Computed values

Cd4HgSeTe4 in No. 44 by Stillinger-Weber (force field) (remark: without LO-TO splitting) → highest zone-center phonon 224 cm-1
CaMg3O12 in No. 5 by HSE06 → formation energy -1.18 eV/atom
Mg2Pt6B in No. 123, point defect Pt_{Mg}[0], relative to the pure elements, supercell of 36 atoms by PBEsol → formation energy 3.06 eV
MnFe2Al in No. 216 by HSE06 → density of states within about 0.4 eV of the Fermi level 0.409 states/eV per atom, spin polarisation near the Fermi level 14.92 %, largest spin moment on one atom 3.725 μB
Sc4HfRu in No. 123 by HSE06 → calculated band gap 0.00 eV
(001)-oriented Ba2Sr6Ca surface in No. 12, 11.9-Å-thick slab by PBEsol → surface energy 0.45 J/m2
Y3RhGa3Si2 in P-62m, (10-10) surface, 17.7 Å film by PBEsol → density of states within about 0.2 eV of the Fermi level 0.384 states/eV per atom
BaSrO4 in Pmmm by HSE06 → density 4.732 g/cm³, mean distance to the nearest neighbour 1.870 Å, mean distance from Sr to its 8 nearest neighbours 2.659 Å, mean distance from Ba to its 8 nearest neighbours 2.662 Å